First-principles data

| Formula | System | Method | Remark | Result |
|---|---|---|---|---|
| titanium at the coincidence-lattice interface between Ir(111) and the N-terminated (000-1) face of wurtzite-structure AlN | one solute atom per 0.77 nm², matched at 4:3 surface cells, rotated by 30°, AlN strained by 1% and 1% | DFT (r2SCAN) | not checked against measurements; an idealized interface, with no sites tried inside the AlN; the fracture surfaces are metastable; includes a transfer of charge that parted faces wouldn't have | solute free-surface segregation energy, AlN fracture surface vs bulk Ir substitutional site (negative if favourable) -2.24 eV |
| Zn at the coincidence interface of Ir(111) with cubic (3C) SiC(111) terminated by Si | one solute atom per 0.77 nm², matched at 4:3 surface cells, rotated by 30°, SiC strained by 1.9% and 1.9% | DFT (r2SCAN) | not checked against measurements; an idealized interface, with no sites tried inside the SiC; the conductor would break within itself first; includes a transfer of charge that parted faces wouldn't have | solute free-surface segregation energy, SiC fracture surface vs bulk Ir substitutional site (negative if favourable) -0.41 eV |
| Si-doped Ir(111)/bcc Ta(110) coincidence interface | one solute atom per 0.77 nm², matched at 6:5 surface cells, rotated by 19.5°, Ta strained by 0.8% and -1.3% | DFT (r2SCAN) | not checked against measurements; an idealized interface, with no sites tried inside the Ta; the conductor would break within itself first | free-surface segregation energy E_seg (substitutional site in bulk Ir → Ta fracture surface, negative if bound) -0.35 eV |